r2SCAN+rVV10 predicts that HCl adsorbed on fluorinated α-Al2O3(1-102), with 8.2 terminal F and 8.2 bridging F per nm² (coverage 0.82 per nm², intact) (remark: the surface is metastable, as it has a lower form) has a closest H···F hydrogen-bonding contact, adsorbate Cl-H as donor of 2.15 angstrom and a largest-magnitude change in Cl-H bond length on adsorption (signed) of 0.005 angstrom.
r2SCAN+rVV10 gives BuOH adsorbed on α-cristobalite SiO2(101) with 2.4 OSiMe3 and 2.4 OH per nm² (associative (non-dissociative) adsorption at 0.61 nm⁻²) (remark: one of several forms of this termination) a smallest H-acceptor separation among surface-donated O-H···O hydrogen bonds of 1.68 angstrom and a largest-magnitude change in C-O bond length on adsorption (signed) of 0.010 angstrom.